First-principles data

compound & symmetry & system & method & remark & result \\
\hline
aqueous cleavage of the Si-O bond of Si(OH)2-O in the ring Si(OH)2O(SiH2O)3 (a cluster model of SiO2) by HF with HCl & - & 3 more waters included explicitly, 1 mol dm⁻³ etchant with its components already associated, proceeds associatively, not by the lowest path found & r2SCAN-D4/SMD//B3LYP-D4 & this method missed its lab check & ΔG‡ at 25 °C (maximum rise in G from the reactants or any prior minimum) 56.4 kJ/mol \\
OH-terminated amorphous HfO$_{2}$ (6.7 OH nm⁻²) & - & surface Hf atom (bonded to 6 O, and to F of the adsorbate; 3.3 Å below the adsorbate-free surface's top heavy atom) beside intact adsorbed CH2F2, adsorbed at a surface density of 0.84 × 10¹⁴ per cm² & r2SCAN ΔSCF on r2SCAN+rVV10 geometries & its lab check passed, but had no case like this; one small patch, and a learned potential made the glass; its calibration, in a metal, may not carry over; less sure for a transition metal in a compound & E$_{B}$(Hf 4f7/2) (adsorbate-free surface E$_{vac}$ = 0, calibrated to one experimental line) 20.87 eV \\
Rh & Fm-3m & cleavage through a sheet of interstitial C in the (111) plane, 4.0 C per nm² or 1 per 4 primitive cells of the plane, neutral cell, cut between atomic planes 2.19 Å apart & RPBE on rescaled r2SCAN geometries & not checked against measurements; may be of another magnetic state & change in the work of rigid separation from the pure host value, per carbon atom -0.23 eV; rigid-block cohesive strength estimated at the separation of maximum traction in r2SCAN 31.2 GPa; relative change in cohesive strength vs. the pure crystal (estimated at the r2SCAN peak-stress separation) 4.6 % \\
hydrogen-terminated germanium (111) with one Ge-H bond per top-layer atom & - & etch step (*Ge)GeHF2 + HF(g) + H2O(g) → *GeH + GeHF3(g) + H2O(g) (HF breaking the last Ge-Ge back bond, with H2O as the proton's relay), simulation box with 1.25 nm² in-plane area & rev-vdW-DF2//r2SCAN+rVV10 & not checked against measurements & total adsorption energy of the two co-adsorbed reactants (negative for exothermic adsorption) -0.89 eV; net energy change from isolated reactants to isolated products 0.15 eV; reaction energy before product desorption (relative to isolated reactants) -0.20 eV; product desorption energy (total for both gas molecules) 0.36 eV \\
hydrolysis of the Si-O bond of a SiH(CH$_{3}$)$_{2}$-OSiH$_{3}$ model cluster (silylated oxide or low-k film) under acidic attack by H$_{3}$O⁺ in aqueous solution & - & 3 added explicit waters, c(etchant) = 1 mol/L, along the associative path & ωB97M-V/SMD//B3LYP-D4 & this method missed its lab check; the change with temperature is unreliable; probably too high, as the hydronium must stay beside the bond & ΔG‡ at 80 °C (maximum rise in G from the reactants or any prior minimum) 94.4 kJ/mol; log10 k (Eyring, per bond, k in s⁻¹, 80 °C, 1 M etchant) -1.1; ΔG‡ at 160 °C (maximum rise in G from the reactants or any prior minimum) 108.9 kJ/mol; log10 k (Eyring, per bond, k in s⁻¹, 160 °C, 1 M etchant) -0.2 \\
reactant complex of the gas-phase abstraction Al(CH3CH(CH3)O)(CH3)2 + F → Al(CH3CH(CH2)O)(CH3)2 + HF & - & doublet spin state & ωB97X-D3(BJ) & - & ΔS with respect to the free reactants at 298 K and 1 bar -125.0 J/(mol K); r_Al–F (extra reactant–reactant bond) 1.67 Å; Mayer bond index of the additional Al–F bond joining the two reactants 1.03; sum of Hirshfeld atomic charges Σq over the fragment from reactant 1 0.32 e; α minus β electron population on the first reactant's atoms 0.98 \\
gaseous Cu(acac)(PMe3)⁺ & - & doublet, cation of: (acetylacetonato)(trimethylphosphine)copper & ωB97X-D3(BJ) & - & zero-point energy correction 6.255 eV \\
clean Ta(110) single-crystal surface & - & ordered monolayer of the alcohol C10H5F17O (R-OH → RO* + ½ H2, R = 1H,1H,2H,2H-perfluorodecyl), 2.61 molecules per square nanometre, with 1 in the computational cell & optB88-vdW on rev-vdW-DF2 geometries & this kind of calculation missed its lab check; such changes were mostly too negative; noisy by about 0.05 eV & work function shift ΔΦ on coating -0.81 eV \\